Relaxed structures from a DFT study of Rh (Fm-3m); in uniaxial strain normal to (110)

They can include metastable forms, forms that only their symmetry keeps from distorting, and reference structures, such as a clean host or a free molecule. Many lattices were held, and may come from another functional.

The crystal (Rh), relaxed in r2SCAN with its uniaxial tensile strain held at 1.2% and no other strain:
{"group": "Immm", "cell": {"a": 2.687, "b": 2.719, "c": 3.8}, "sites": [["Rh", "2a", 0, 0, 0]]}

The crystal (Rh), relaxed in r2SCAN with its uniaxial tensile strain held at 3% and no other strain:
{"group": "Immm", "cell": {"a": 2.687, "b": 2.768, "c": 3.8}, "sites": [["Rh", "2a", 0, 0, 0]]}

The crystal (Rh), relaxed in r2SCAN with its uniaxial tensile strain held at 6% and no other strain:
{"group": "Immm", "cell": {"a": 2.687, "b": 2.848, "c": 3.8}, "sites": [["Rh", "2a", 0, 0, 0]]}

The crystal (Rh), relaxed in r2SCAN with its uniaxial tensile strain held at 9% and no other strain:
{"group": "Immm", "cell": {"a": 2.687, "b": 2.929, "c": 3.8}, "sites": [["Rh", "2a", 0, 0, 0]]}

The crystal (Rh), relaxed in r2SCAN with its uniaxial tensile strain held at 12% and no other strain:
{"group": "Immm", "cell": {"a": 2.687, "b": 3.01, "c": 3.8}, "sites": [["Rh", "2a", 0, 0, 0]]}

The crystal (Rh), relaxed in r2SCAN with its uniaxial tensile strain held at 15% and no other strain:
{"group": "Immm", "cell": {"a": 2.687, "b": 3.09, "c": 3.8}, "sites": [["Rh", "2a", 0, 0, 0]]}

The crystal (Rh), relaxed in r2SCAN with its uniaxial tensile strain held at 18% and no other strain:
{"group": "Immm", "cell": {"a": 2.687, "b": 3.171, "c": 3.8}, "sites": [["Rh", "2a", 0, 0, 0]]}

The crystal (Rh), relaxed in r2SCAN with its uniaxial tensile strain held at 21% and no other strain:
{"group": "Immm", "cell": {"a": 2.687, "b": 3.251, "c": 3.8}, "sites": [["Rh", "2a", 0, 0, 0]]}

The crystal (Rh), relaxed in r2SCAN with its uniaxial tensile strain held at 24% and no other strain:
{"group": "Immm", "cell": {"a": 2.687, "b": 3.332, "c": 3.8}, "sites": [["Rh", "2a", 0, 0, 0]]}

The crystal (Rh), relaxed in r2SCAN with its uniaxial tensile strain held at 27% and no other strain:
{"group": "Immm", "cell": {"a": 2.687, "b": 3.413, "c": 3.8}, "sites": [["Rh", "2a", 0, 0, 0]]}

The crystal (Rh), relaxed in r2SCAN with its uniaxial tensile strain held at 30% and no other strain:
{"group": "Immm", "cell": {"a": 2.687, "b": 3.493, "c": 3.8}, "sites": [["Rh", "2a", 0, 0, 0]]}

The crystal (Rh), relaxed in r2SCAN with its uniaxial tensile strain held at 33% and no other strain:
{"group": "Immm", "cell": {"a": 2.687, "b": 3.574, "c": 3.8}, "sites": [["Rh", "2a", 0, 0, 0]]}

The crystal (Rh), relaxed in r2SCAN with its uniaxial tensile strain held at 36% and no other strain:
{"group": "Immm", "cell": {"a": 2.687, "b": 3.655, "c": 3.8}, "sites": [["Rh", "2a", 0, 0, 0]]}

The crystal (Rh), relaxed in r2SCAN with its uniaxial tensile strain held at 39% and no other strain:
{"group": "Immm", "cell": {"a": 2.687, "b": 3.735, "c": 3.8}, "sites": [["Rh", "2a", 0, 0, 0]]}

The crystal (Rh), relaxed in r2SCAN with its uniaxial tensile strain held at 42% and no other strain:
{"group": "Immm", "cell": {"a": 2.687, "b": 3.8, "c": 3.816}, "sites": [["Rh", "2a", 0, 0, 0]]}

The crystal (Rh), relaxed in r2SCAN with its uniaxial tensile strain held at 45% and no other strain:
{"group": "Immm", "cell": {"a": 2.687, "b": 3.8, "c": 3.896}, "sites": [["Rh", "2a", 0, 0, 0]]}

The crystal (Rh), relaxed in r2SCAN with its uniaxial tensile strain held at 48% and no other strain:
{"group": "Immm", "cell": {"a": 2.687, "b": 3.8, "c": 3.977}, "sites": [["Rh", "2a", 0, 0, 0]]}

The crystal (Rh), relaxed in r2SCAN with its uniaxial tensile strain held at 51% and no other strain:
{"group": "Immm", "cell": {"a": 2.687, "b": 3.8, "c": 4.058}, "sites": [["Rh", "2a", 0, 0, 0]]}

The crystal (Rh), relaxed in r2SCAN with its uniaxial tensile strain held at 54% and no other strain:
{"group": "Immm", "cell": {"a": 2.687, "b": 3.8, "c": 4.138}, "sites": [["Rh", "2a", 0, 0, 0]]}

The crystal (Rh), relaxed in r2SCAN with its uniaxial tensile strain held at 57% and no other strain:
{"group": "Immm", "cell": {"a": 2.687, "b": 3.8, "c": 4.219}, "sites": [["Rh", "2a", 0, 0, 0]]}

The crystal (Rh), relaxed in PBEsol with its uniaxial tensile strain held at 1.2% and no other strain:
{"group": "Immm", "cell": {"a": 2.673, "b": 2.705, "c": 3.78}, "sites": [["Rh", "2a", 0, 0, 0]]}

The crystal (Rh), relaxed in PBEsol with its uniaxial tensile strain held at 3% and no other strain:
{"group": "Immm", "cell": {"a": 2.673, "b": 2.753, "c": 3.78}, "sites": [["Rh", "2a", 0, 0, 0]]}

The crystal (Rh), relaxed in PBEsol with its uniaxial tensile strain held at 6% and no other strain:
{"group": "Immm", "cell": {"a": 2.673, "b": 2.833, "c": 3.78}, "sites": [["Rh", "2a", 0, 0, 0]]}

The crystal (Rh), relaxed in PBEsol with its uniaxial tensile strain held at 9% and no other strain:
{"group": "Immm", "cell": {"a": 2.673, "b": 2.914, "c": 3.78}, "sites": [["Rh", "2a", 0, 0, 0]]}

The crystal (Rh), relaxed in PBEsol with its uniaxial tensile strain held at 12% and no other strain:
{"group": "Immm", "cell": {"a": 2.673, "b": 2.994, "c": 3.78}, "sites": [["Rh", "2a", 0, 0, 0]]}

The crystal (Rh), relaxed in PBEsol with its uniaxial tensile strain held at 15% and no other strain:
{"group": "Immm", "cell": {"a": 2.673, "b": 3.074, "c": 3.78}, "sites": [["Rh", "2a", 0, 0, 0]]}

The crystal (Rh), relaxed in PBEsol with its uniaxial tensile strain held at 18% and no other strain:
{"group": "Immm", "cell": {"a": 2.673, "b": 3.154, "c": 3.78}, "sites": [["Rh", "2a", 0, 0, 0]]}

The crystal (Rh), relaxed in PBEsol with its uniaxial tensile strain held at 21% and no other strain:
{"group": "Immm", "cell": {"a": 2.673, "b": 3.234, "c": 3.78}, "sites": [["Rh", "2a", 0, 0, 0]]}

The crystal (Rh), relaxed in PBEsol with its uniaxial tensile strain held at 24% and no other strain:
{"group": "Immm", "cell": {"a": 2.673, "b": 3.315, "c": 3.78}, "sites": [["Rh", "2a", 0, 0, 0]]}

The crystal (Rh), relaxed in PBEsol with its uniaxial tensile strain held at 27% and no other strain:
{"group": "Immm", "cell": {"a": 2.673, "b": 3.395, "c": 3.78}, "sites": [["Rh", "2a", 0, 0, 0]]}

The crystal (Rh), relaxed in PBEsol with its uniaxial tensile strain held at 30% and no other strain:
{"group": "Immm", "cell": {"a": 2.673, "b": 3.475, "c": 3.78}, "sites": [["Rh", "2a", 0, 0, 0]]}

The crystal (Rh), relaxed in PBEsol with its uniaxial tensile strain held at 33% and no other strain:
{"group": "Immm", "cell": {"a": 2.673, "b": 3.555, "c": 3.78}, "sites": [["Rh", "2a", 0, 0, 0]]}

The crystal (Rh), relaxed in PBEsol with its uniaxial tensile strain held at 36% and no other strain:
{"group": "Immm", "cell": {"a": 2.673, "b": 3.635, "c": 3.78}, "sites": [["Rh", "2a", 0, 0, 0]]}

The crystal (Rh), relaxed in PBEsol with its uniaxial tensile strain held at 39% and no other strain:
{"group": "Immm", "cell": {"a": 2.673, "b": 3.716, "c": 3.78}, "sites": [["Rh", "2a", 0, 0, 0]]}

The crystal (Rh), relaxed in PBEsol with its uniaxial tensile strain held at 42% and no other strain:
{"group": "Immm", "cell": {"a": 2.673, "b": 3.78, "c": 3.796}, "sites": [["Rh", "2a", 0, 0, 0]]}

The crystal (Rh), relaxed in PBEsol with its uniaxial tensile strain held at 45% and no other strain:
{"group": "Immm", "cell": {"a": 2.673, "b": 3.78, "c": 3.876}, "sites": [["Rh", "2a", 0, 0, 0]]}

The crystal (Rh), relaxed in PBEsol with its uniaxial tensile strain held at 48% and no other strain:
{"group": "Immm", "cell": {"a": 2.673, "b": 3.78, "c": 3.956}, "sites": [["Rh", "2a", 0, 0, 0]]}

The crystal (Rh), relaxed in PBEsol with its uniaxial tensile strain held at 51% and no other strain:
{"group": "Immm", "cell": {"a": 2.673, "b": 3.78, "c": 4.036}, "sites": [["Rh", "2a", 0, 0, 0]]}

The crystal (Rh), relaxed in PBEsol with its uniaxial tensile strain held at 54% and no other strain:
{"group": "Immm", "cell": {"a": 2.673, "b": 3.78, "c": 4.116}, "sites": [["Rh", "2a", 0, 0, 0]]}

The crystal (Rh), relaxed in PBEsol with its uniaxial tensile strain held at 57% and no other strain:
{"group": "Immm", "cell": {"a": 2.673, "b": 3.78, "c": 4.197}, "sites": [["Rh", "2a", 0, 0, 0]]}

The crystal (Rh), relaxed in RPBE with its uniaxial tensile strain held at 1.2% and no other strain:
{"group": "Immm", "cell": {"a": 2.725, "b": 2.757, "c": 3.853}, "sites": [["Rh", "2a", 0, 0, 0]]}

The crystal (Rh), relaxed in RPBE with its uniaxial tensile strain held at 3% and no other strain:
{"group": "Immm", "cell": {"a": 2.725, "b": 2.806, "c": 3.853}, "sites": [["Rh", "2a", 0, 0, 0]]}

The crystal (Rh), relaxed in RPBE with its uniaxial tensile strain held at 6% and no other strain:
{"group": "Immm", "cell": {"a": 2.725, "b": 2.888, "c": 3.853}, "sites": [["Rh", "2a", 0, 0, 0]]}

The crystal (Rh), relaxed in RPBE with its uniaxial tensile strain held at 9% and no other strain:
{"group": "Immm", "cell": {"a": 2.725, "b": 2.97, "c": 3.853}, "sites": [["Rh", "2a", 0, 0, 0]]}

The crystal (Rh), relaxed in RPBE with its uniaxial tensile strain held at 12% and no other strain:
{"group": "Immm", "cell": {"a": 2.725, "b": 3.052, "c": 3.853}, "sites": [["Rh", "2a", 0, 0, 0]]}

The crystal (Rh), relaxed in RPBE with its uniaxial tensile strain held at 15% and no other strain:
{"group": "Immm", "cell": {"a": 2.725, "b": 3.133, "c": 3.853}, "sites": [["Rh", "2a", 0, 0, 0]]}

The crystal (Rh), relaxed in RPBE with its uniaxial tensile strain held at 18% and no other strain:
{"group": "Immm", "cell": {"a": 2.725, "b": 3.215, "c": 3.853}, "sites": [["Rh", "2a", 0, 0, 0]]}

The crystal (Rh), relaxed in RPBE with its uniaxial tensile strain held at 21% and no other strain:
{"group": "Immm", "cell": {"a": 2.725, "b": 3.297, "c": 3.853}, "sites": [["Rh", "2a", 0, 0, 0]]}

The crystal (Rh), relaxed in RPBE with its uniaxial tensile strain held at 24% and no other strain:
{"group": "Immm", "cell": {"a": 2.725, "b": 3.379, "c": 3.853}, "sites": [["Rh", "2a", 0, 0, 0]]}

The crystal (Rh), relaxed in RPBE with its uniaxial tensile strain held at 27% and no other strain:
{"group": "Immm", "cell": {"a": 2.725, "b": 3.46, "c": 3.853}, "sites": [["Rh", "2a", 0, 0, 0]]}

The crystal (Rh), relaxed in RPBE with its uniaxial tensile strain held at 30% and no other strain:
{"group": "Immm", "cell": {"a": 2.725, "b": 3.542, "c": 3.853}, "sites": [["Rh", "2a", 0, 0, 0]]}

The crystal (Rh), relaxed in RPBE with its uniaxial tensile strain held at 33% and no other strain:
{"group": "Immm", "cell": {"a": 2.725, "b": 3.624, "c": 3.853}, "sites": [["Rh", "2a", 0, 0, 0]]}

The crystal (Rh), relaxed in RPBE with its uniaxial tensile strain held at 36% and no other strain:
{"group": "Immm", "cell": {"a": 2.725, "b": 3.706, "c": 3.853}, "sites": [["Rh", "2a", 0, 0, 0]]}

The crystal (Rh), relaxed in RPBE with its uniaxial tensile strain held at 39% and no other strain:
{"group": "Immm", "cell": {"a": 2.725, "b": 3.787, "c": 3.853}, "sites": [["Rh", "2a", 0, 0, 0]]}

The crystal (Rh), relaxed in RPBE with its uniaxial tensile strain held at 42% and no other strain:
{"group": "Immm", "cell": {"a": 2.725, "b": 3.853, "c": 3.869}, "sites": [["Rh", "2a", 0, 0, 0]]}

The crystal (Rh), relaxed in RPBE with its uniaxial tensile strain held at 45% and no other strain:
{"group": "Immm", "cell": {"a": 2.725, "b": 3.853, "c": 3.951}, "sites": [["Rh", "2a", 0, 0, 0]]}

The crystal (Rh), relaxed in RPBE with its uniaxial tensile strain held at 48% and no other strain:
{"group": "Immm", "cell": {"a": 2.725, "b": 3.853, "c": 4.033}, "sites": [["Rh", "2a", 0, 0, 0]]}

The crystal (Rh), relaxed in RPBE with its uniaxial tensile strain held at 51% and no other strain:
{"group": "Immm", "cell": {"a": 2.725, "b": 3.853, "c": 4.114}, "sites": [["Rh", "2a", 0, 0, 0]]}

The crystal (Rh), relaxed in RPBE with its uniaxial tensile strain held at 54% and no other strain:
{"group": "Immm", "cell": {"a": 2.725, "b": 3.853, "c": 4.196}, "sites": [["Rh", "2a", 0, 0, 0]]}

The crystal (Rh), relaxed in RPBE with its uniaxial tensile strain held at 57% and no other strain:
{"group": "Immm", "cell": {"a": 2.725, "b": 3.853, "c": 4.278}, "sites": [["Rh", "2a", 0, 0, 0]]}
